{"formula": "triclinic SnIn₂Te₄S", "sg": "No. 1", "xc": "HSE06", "direction-averaged hole mass m_h (harmonic mean) [m₀]": 0.326}
{"formula": "orthorhombic InLi₂Cl₃", "sg": "No. 71", "xc": "PBEsol", "direction-averaged hole mass m_h (harmonic mean) [m₀]": 0.670, "Voigt–Reuss–Hill shear modulus [GPa]": 12.39, "E_VRH [GPa]": 32.58, "isotropic Poisson ratio (VRH)": 0.315, "polycrystalline longitudinal sound velocity [km/s]": 3.898}
{"formula": "rhombohedral Pb₂TeI₂", "sg": "No. 166", "xc": "optB88-vdW", "direction-averaged hole mass m_h (harmonic mean) [m₀]": 0.458, "Voigt–Reuss–Hill shear modulus [GPa]": 9.71, "E_VRH [GPa]": 24.86, "C11 [GPa]": 37.41, "C12 [GPa]": 11.22}
{"formula": "monoclinic Ba₂CN₂Br₂", "sg": "No. 12", "xc": "r2SCAN", "remark": "doubtful", "direction-averaged hole mass m_h (harmonic mean) [m₀]": 2.539}
{"formula": "Li4AgAu3S4", "sg": "C2/m", "xc": "PBEsol", "direction-averaged hole mass m_h (harmonic mean) [m₀]": 0.408, "Voigt–Reuss–Hill shear modulus [GPa]": 11.34, "E_VRH [GPa]": 31.17, "highest Gamma-point phonon wavenumber of the calculated cell [1/cm]": 402.9, "formation energy referenced to the Cmme phases of LiAgS and LiAuS [meV/atom]": -2.348, "isotropic Poisson ratio (VRH)": 0.374}
{"formula": "tetragonal SnAg₂MgSe₄", "sg": "No. 121", "xc": "TASK", "direction-averaged hole mass m_h (harmonic mean) [m₀]": 0.410}
{"formula": "orthorhombic CaSr₃K₂Rb₂As₄", "sg": "No. 42", "xc": "PBEsol", "direction-averaged hole mass m_h (harmonic mean) [m₀]": 0.823, "Voigt–Reuss–Hill shear modulus [GPa]": 8.41, "E_VRH [GPa]": 22.01, "isotropic Poisson ratio (VRH)": 0.309, "polycrystalline longitudinal sound velocity [km/s]": 3.081}
{"formula": "MgCdO2", "sg": "Pmmn", "xc": "r2SCAN", "direction-averaged hole mass m_h (harmonic mean) [m₀]": 1.286, "Voigt–Reuss–Hill shear modulus [GPa]": 77.68, "E_VRH [GPa]": 199.9, "isotropic Poisson ratio (VRH)": 0.287, "polycrystalline longitudinal sound velocity [km/s]": 6.475}
{"formula": "orthorhombic GaY₄N₅", "sg": "No. 71", "xc": "OFR2", "direction-averaged hole mass m_h (harmonic mean) [m₀]": 0.438}
{"formula": "trigonal PbBa₂S₃", "sg": "No. 164", "xc": "r2SCAN", "remark": "doubtful", "direction-averaged hole mass m_h (harmonic mean) [m₀]": 0.559}
{"formula": "Al4N3P", "sg": "P-43m", "xc": "AK13", "direction-averaged hole mass m_h (harmonic mean) [m₀]": 0.724}
{"formula": "rhombohedral GaYN₂", "sg": "No. 160", "xc": "LDA", "direction-averaged hole mass m_h (harmonic mean) [m₀]": 1.779}
{"formula": "orthorhombic lutetium orthotantalate", "sg": "No. 36", "xc": "LDA", "direction-averaged hole mass m_h (harmonic mean) [m₀]": 1.781}
{"formula": "monoclinic magnesium molybdate", "sg": "No. 15", "xc": "PBEsol", "remark": "doubtful", "direction-averaged hole mass m_h (harmonic mean) [m₀]": 2.782}
{"formula": "rhombohedral CdSbSe₃", "sg": "No. 148", "xc": "mBEEF", "direction-averaged hole mass m_h (harmonic mean) [m₀]": 0.734}
{"formula": "Zn2PbGeP4", "sg": "I-4", "xc": "PBEsol", "direction-averaged hole mass m_h (harmonic mean) [m₀]": 0.102, "Voigt–Reuss–Hill shear modulus [GPa]": 41.13, "E_VRH [GPa]": 103.8, "highest Gamma-point phonon wavenumber of the calculated cell [1/cm]": 358.9, "formation energy referenced to the I4̄2d phases of ZnGeP₂ and ZnPbP₂ [meV/atom]": 11.12, "isotropic Poisson ratio (VRH)": 0.262}